Simulation summary

PdSnF₆ (R3̄m) (on the lattice of PdPbF6) was studied in PET-MAD-S 1.6 (machine-learned potential), where its second-order elastic constant C11 equals 15.87 GPa, its second-order elastic constant C12 equals 69.35 GPa, its second-order elastic constant C13 equals 45.60 GPa, its second-order elastic constant C33 equals 127.6 GPa and its second-order elastic constant C44 equals 16.58 GPa.

Mn₅Fe₂Ni₇ (P4/mmm) was studied in MEAM (force field) (remark: doubtful: the cell is unstable against strain in DFT), where its second-order elastic constant C11 equals 87.42 GPa, its second-order elastic constant C12 equals 229.9 GPa, its second-order elastic constant C13 equals 149.5 GPa, its second-order elastic constant C33 equals 197.5 GPa and its second-order elastic constant C44 equals 86.94 GPa.

Ti6CoNi (P-6m2) was studied in MACE-MPA-0 (machine-learned potential), where its second-order elastic constant C11 equals 86.42 GPa, its second-order elastic constant C12 equals 165.5 GPa, its second-order elastic constant C13 equals 104.6 GPa, its second-order elastic constant C33 equals 213.1 GPa and its second-order elastic constant C44 equals 14.63 GPa.

Within PET-OMAD-S (machine-learned potential), YVS4 (I41/a) is found to have a second-order elastic constant C11 of 105.8 GPa, a second-order elastic constant C12 of 62.01 GPa, a second-order elastic constant C13 of 58.08 GPa, a second-order elastic constant C33 of 97.12 GPa and a second-order elastic constant C44 of 16.74 GPa.